DFT results

Si(110) surface with all other sites capped by H, band of the rock of SiH3 bonded to Si (mixed with the motion of the slab's own bonds; 2 modes per cell) at the reacting site after the step SiH3Cl(g) → SiH3* + Cl* (at two bonded surface atoms (bare Si and bare Si)), cell area 1.3 nm²; DFT (PBEsol) (remark: not checked against measurements; the product may have lower forms; rough, from few k-points); infrared band strength per cell, summed over the two in-plane axes: 36 km/mol
alpha-cristobalite SiO2 (101) surface carrying 4.9 × 10¹⁴ single silanols/cm², band of the Si-O stretch of OH bonded to Hf and Si (mixed with the motion of the slab's own bonds; one mode per cell) at the reacting site before the step O-HfCl3* + H2S → O-HfCl2(SH)* + HCl (earlier: HfCl4 binds at O-H and loses Cl as HCl), cell area 1.6 nm²; DFT (PBEsol) (remark: not checked against measurements; less sure, as it couples to atoms that were held; rough, from few k-points); infrared band strength per cell, summed over the two in-plane axes: 280 km/mol